Simulation summary

clean Al-adatom AlN(0001)-(2×2) surface, reaction N2H4(g) → N2H3* + H* (dissociative adsorption; N2H3 goes to the Al rest atom and H to the Al adatom) at an adatom and the nearest rest atom (bare Al and bare Al), slab model with a 1.00 nm² lateral cell | transition-state theory on r2SCAN+rVV10 (remark: this method missed its lab check on barriers) | base-10 logarithm of the rate constant (s⁻¹) at 1100 °C, with the adsorbed state as the initial state: 11.4 | base-10 logarithm of the rate constant (s⁻¹) at 1350 °C, with the adsorbed state as the initial state: 11.8 | base-10 logarithm of the rate constant (s⁻¹) at 1600 °C, with the adsorbed state as the initial state: 12.0
Si(100)-(2×1), with one H on each dimer atom, reaction Si-H* + AlMe2(OiPr) → Si-Me* + AlHMe(OiPr) (ligand's swap with surface hydrogen), 1.18 nm² cell | transition-state theory on rev-vdW-DF2//r2SCAN+rVV10 (remark: not checked against measurements) | log_10 k(100 °C) for barrier crossing by the adsorbed reactant (k in s⁻¹): -2.5 | log_10 k(200 °C) for barrier crossing by the adsorbed reactant (k in s⁻¹): 0.4 | log_10 k(300 °C) for barrier crossing by the adsorbed reactant (k in s⁻¹): 2.3 | log_10 k(400 °C) for barrier crossing by the adsorbed reactant (k in s⁻¹): 3.7
4H-SiC(0001) slab whose top-layer Si atoms are each capped with a single H, etch step (*C)3SiH + HF(g) + HF(g) → (*C)3SiF + HF(g) + H2(g) (HF replacing H, with a second HF as the proton's relay), simulation box with 0.98 nm² in-plane area | transition-state theory on HSE06-D3(BJ)//r2SCAN+rVV10 with a ωB97M-V cluster correction (remark: r2SCAN+rVV10 missed its lab check on barriers; on the hexagonally stacked one of this polytype's two terraces) | log10 of the forward rate constant (s⁻¹) at 25 °C, starting from the adsorbed reactant: -17.0 | log10 of the forward rate constant (s⁻¹) at 250 °C, starting from the adsorbed reactant: -5.2 | log10 of the forward rate constant (s⁻¹) at 600 °C, starting from the adsorbed reactant: 0.9
otherwise H-passivated Si(001)-2×1 surface, reaction SiH3CH3(g) → SiH3* + CH3* (dissociative adsorption) at the two atoms of one dimer (bare Ge and bare Ge), slab model with a 2.36 nm² lateral cell | transition-state theory on ωB97M-V//r2SCAN+rVV10 with a CCSD(T) cluster correction (remark: r2SCAN+rVV10 missed its lab check on barriers) | base-10 logarithm of the rate constant (s⁻¹) at 800 °C, with the adsorbed state as the initial state: 5.1 | base-10 logarithm of the rate constant (s⁻¹) at 1000 °C, with the adsorbed state as the initial state: 6.2
otherwise H-terminated GaN(0001) under −3.0% in-plane strain, reaction NH2* + H* → NH3(g) (recombinative desorption) at two neighbouring top atoms (Ga-NH2 and Ga-H), θ_H = 0.75 ML, cell area 0.99 nm² | transition-state theory on RPBE//r2SCAN+rVV10 (remark: r2SCAN+rVV10 missed its lab check on barriers; the products lie above the transition state; the surface rearranged as it relaxed) | log10 of k in 1/s for the activated step at a temperature of 700 °C: 6.2 | log10 of k in 1/s for the activated step at a temperature of 900 °C: 7.5 | log10 of k in 1/s for the activated step at a temperature of 1100 °C: 8.5
OH-terminated α-cristobalite SiO2(101) (4.9 single silanols/nm²), etch step (*O)3Si(OH) + HF(g) + HF(g) → (*O)2SiF(OH) + *OH + HF(g) (HF breaking the Si-O back bond, with a second HF as the proton's relay), periodic surface cell, 1.63 nm² in area | transition-state theory on r2SCAN+rVV10 (remark: this method missed its lab check on barriers) | base-10 logarithm of the forward rate constant in s⁻¹ at 25 °C, with the adsorbed state as the initial state: -10.2 | base-10 logarithm of the forward rate constant in s⁻¹ at 250 °C, with the adsorbed state as the initial state: -0.6 | base-10 logarithm of the forward rate constant in s⁻¹ at 600 °C, with the adsorbed state as the initial state: 4.4
β-Si3N4(0001) with 6.0 OH and 6.0 NH per nm², etch step (*N)2(*NH)SiF + HF(g) + HF(g) → (*N)2SiF2···*NH2 + HF(g) (HF adding across the Si-N back bond (to *NH), with a second HF as the proton's relay), 1.50 nm² cell | transition-state theory on HSE06-D3(BJ)//r2SCAN+rVV10 with a CCSD(T) cluster correction (remark: r2SCAN+rVV10 missed its lab check on barriers; a higher saddle may lie on the way; the products lie above the transition state; the surface is metastable, as it has a lower form) | log10 of the forward rate constant (s⁻¹) at 25 °C, starting from the adsorbed reactant: -4.5 | log10 of the forward rate constant (s⁻¹) at 250 °C, starting from the adsorbed reactant: 2.3 | log10 of the forward rate constant (s⁻¹) at 600 °C, starting from the adsorbed reactant: 5.9
W(110) surface, no adsorbates or surface termination groups, reaction OMe* + H* → MeOH (ligand's removal by adsorbed hydrogen; following MeOH → OMe* + H*), slab model with a 1.13 nm² lateral cell | transition-state theory on rev-vdW-DF2//r2SCAN+rVV10 (remark: not checked against measurements; the products lie above the transition state) | log10 of k in 1/s for the activated step at a temperature of 100 °C: -10.2 | log10 of k in 1/s for the activated step at a temperature of 200 °C: -5.2 | log10 of k in 1/s for the activated step at a temperature of 300 °C: -1.9 | log10 of k in 1/s for the activated step at a temperature of 400 °C: 0.4